First-principles data

* Cu1 Sb2 Y1 (space group P4/nmm, no. 129), (100) facet, 10.6 Å thin film: r2SCAN meta-GGA surface energy σ 0.8 J m⁻²
* Al2 Cu1 Ru3 (space group P3̄m1, no. 164), (112̄0) facet, 6.3 Å thin film: r2SCAN meta-GGA surface energy σ 2.4 J m⁻²
* RhBi4 (space group P4/nbm), (110) surface, 19.9 Å film: r2SCAN meta-GGA surface energy σ 0.4 J m⁻²
* Cs1 Ir1 S2 (space group P6₃/mmc, no. 194), (112̄0) facet, 3.8 Å thin film: PET-MAD-S 1.6 (machine-learned potential) surface energy σ 0.4 J m⁻²
* Al2PSb (space group R3m), (11-20) surface, 10.3 Å film: r2SCAN meta-GGA surface energy σ 0.6 J m⁻²
* As2 S1 Sc3 (space group P3̄m1, no. 164), (101̄0) facet, 6.5 Å thin film: r²SCAN+D3(BJ) surface energy σ 2.2 J m⁻²
* Hf1 O4 V1 (space group C2/m, no. 12), (100) facet, 12.1 Å thin film: MACE-MPA-0 (machine-learned potential) surface energy σ 0.9 J m⁻²
* Mg1 Pb4 S2 Se3 (space group R3m, no. 160), (112̄0) facet, 6.2 Å thin film: DFT (PBEsol) (remark: doubtful: the cells may differ in a second way, such as a distortion that only some of them made, so their differences needn't come from the stated change) surface energy σ 0.6 J m⁻²
* Ir2 Mg1 Y3 (space group P4/mmm, no. 123), (101) facet, 9.9 Å thin film: r2SCAN meta-GGA surface energy σ 1.5 J m⁻²
* Cr2 La3 N6 (space group I4/mmm, no. 139), (101) facet, 7.5 Å thin film: PET-OMat-S (machine-learned potential) surface energy σ 0.9 J m⁻²
* Ca1 Sn1 Sr1 (space group F4̄3m, no. 216), (110) facet, 10.9 Å thin film: r2SCAN meta-GGA surface energy σ 0.6 J m⁻²
* Ag2 Cd1 Se2 Si1 Te2 (space group Fmm2, no. 42), (110) facet, 15.1 Å thin film: DFT (PBEsol) surface energy σ 0.3 J m⁻²
* PdNiCu4 (space group P4/mmm), (101) surface, 10.2 Å film: BEEF-vdW (remark: doubtful: it includes the strain energy of another functional's geometry) surface energy σ 1.6 J m⁻²
* Ag1 Al1 S2 (space group Pna2₁, no. 33), (100) facet, 9.9 Å thin film: r2SCAN meta-GGA surface energy σ 0.5 J m⁻²
* Al1 Pt5 (space group P4/mmm, no. 123), (110) facet, 9.8 Å thin film: PET-OMat-S (machine-learned potential) surface energy σ 1.7 J m⁻²
* Cu1 Ga1 O3 S1 Sr2 (space group P4/nmm, no. 129), (100) facet, 7.7 Å thin film: HSE12 (remark: doubtful: it includes the strain energy of another functional's geometry) surface energy σ 0.9 J m⁻²
* V2In (space group I4/mmm), (110) surface, 6.7 Å film: optB88-vdW (remark: doubtful: it includes the strain energy of another functional's geometry) surface energy σ 1.9 J m⁻²
* RhCo3Pt (space group R3m), (11-20) surface, 6.5 Å film: DFT (PBEsol) surface energy σ 2.5 J m⁻²
* Ni6 Sc2 Si1 (space group C2/m, no. 12), (001) facet, 10.7 Å thin film: r²SCAN+rVV10 surface energy σ 2.1 J m⁻²
* Ba2PoMnO6 (space group Fm-3m), (110) surface, 8.7 Å film: HSE06 hybrid DFT (remark: not the ground state; doubtful: it includes the strain energy of another functional's geometry) surface energy σ 1.1 J m⁻²
* Al2 Hf1 Sc4 (space group R3̄m, no. 166), (101̄1) facet, 8.2 Å thin film: r2SCAN meta-GGA surface energy σ 1.6 J m⁻²
* Nb4 Se8 Sn1 (space group F4̄3m, no. 216), (001) facet, 15.8 Å thin film: r2SCAN meta-GGA surface energy σ 0.2 J m⁻²
* Zn2PAt (space group I-42d), (110) surface, 6.3 Å film: PET-MAD-S 1.6 (machine-learned potential) surface energy σ 0.4 J m⁻²
* Ag3 F7 Mn1 (space group Cm, no. 8), (010) facet, 10.6 Å thin film: r2SCAN meta-GGA (remark: doubtful: it includes the strain energy of another functional's geometry) surface energy σ 0.4 J m⁻²